Calculated properties

r²SCAN run on Br3KYb (Pm-3m) finished: Poisson's ratio (Hill average) = 0.281, longitudinal speed of sound in a polycrystal = 3.165 km/s, transverse speed of sound in a polycrystal = 1.745 km/s, elastic Debye temperature = 177.0 K
HISS run on Al13C2 (R-3m) finished: volume = 20 Å³/atom
WC run on O3-NaO2Rh (R-3m) (remark: doubtful: it includes the strain energy of another functional's geometry) finished: formation energy = -1.1 eV/atom
PBEsol run on CMn2 (Pnnm), [010] axis strained uniaxially by +0.8% finished: density of states within about 0.2 eV of the Fermi level = 1.208 states/eV per atom, spin polarisation near the Fermi level = 40.01 %, largest spin moment on one atom = 1.563 μB, magnetocrystalline anisotropy (positive for an easy axis) = -0.107 meV/atom, magnetocrystalline anisotropy per volume (positive for an easy axis) = -1.834 MJ/m³, orbital moment of the most magnetic element = 0.006 μB
r²SCAN run on GaSiZr4 (I422), under 3 GPa finished: volume = 19 Å³/atom
HSE06 run on Au2KP (I-42d), +1.5% isotropic strain within the (001) plane (remark: doubtful) finished: theoretical band gap = 1.6 eV
r²SCAN run on Lu2ZnNi2 (Immm), -4.5% uniaxial strain along [100], other dimensions held finished: density of states within about 0.2 eV of the Fermi level = 0.609 states/eV per atom, energy relative to the unstrained cell = 20.43 meV/atom, uniaxial stress, positive in tension = -8.685 GPa
PBEsol+DMFT run on HfTiZr2O2 (P1) finished: theoretical band gap = 0.0 eV